{"compound": "hcp La(10-10) slab", "space_group": "No. 194", "system": "thickness t = 9.5 Å", "method": "GGA-PBEsol", "surface energy γ [J/m^2]": 0.9}
{"compound": "tetragonal CaWO4(001) slab", "space_group": "No. 88", "system": "thickness t = 11.5 Å", "method": "PET-MAD-S 1.6 (machine-learned potential)", "surface energy γ [J/m^2]": 0.6}
{"compound": "rhombohedral Ga5PAs4(11-20) slab", "space_group": "No. 160", "system": "thickness t = 4.0 Å", "method": "LAK", "remark": "doubtful: it includes the strain energy of another functional's geometry", "surface energy γ [J/m^2]": 0.6}
{"compound": "fcc Cu(001) slab", "system": "thickness t = 14.3 Å", "method": "EAM (force field)", "surface energy γ [J/m^2]": 1.3, "experiment": "Cu (fcc, Fm-3m): mean surface energy = 1.7 J/m²"}
{"compound": "δ-AuSn", "space_group": "P63/mmc", "system": "(11-20) surface, 8.6 Å film", "method": "GGA-PBE", "surface energy γ [J/m^2]": 0.7}
{"compound": "hexagonal InAlO3(10-10) slab", "space_group": "No. 194", "system": "thickness t = 11.3 Å", "method": "PBEsol+D3", "remark": "doubtful: it includes the strain energy of another functional's geometry", "surface energy γ [J/m^2]": 1.4}
{"compound": "RhPd2", "space_group": "C2/m", "system": "(100) surface, 13.5 Å film", "method": "GGA-PBE", "surface energy γ [J/m^2]": 1.7}
{"compound": "tetragonal Pb3STe2(100) slab", "space_group": "No. 139", "system": "thickness t = 11.1 Å", "method": "GGA-PBE", "remark": "doubtful: it includes the strain energy of another functional's geometry", "surface energy γ [J/m^2]": 0.2}
{"compound": "rhombohedral InGa4As4Sb(11-20) slab", "space_group": "No. 160", "system": "thickness t = 4.1 Å", "method": "PET-OMat-S+D3(BJ) (machine-learned potential)", "surface energy γ [J/m^2]": 0.6}
{"compound": "orthorhombic SrCl2(010) slab", "space_group": "No. 58", "system": "thickness t = 6.6 Å", "method": "GGA-PBEsol", "surface energy γ [J/m^2]": 0.3}
{"compound": "SiC", "space_group": "P63/mmc", "system": "(10-10) surface, 7.4 Å film", "method": "WC", "remark": "doubtful: it includes the strain energy of another functional's geometry", "surface energy γ [J/m^2]": 3.2, "experiment": "SiC (phase not stated): mean surface energy = 2.8 J/m² (ceramic)"}
{"compound": "matlockite (PbFCl)", "system": "(100) surface, thickness t = 6.1 Å", "method": "PET-MAD-S 1.6 (machine-learned potential)", "surface energy γ [J/m^2]": 0.4}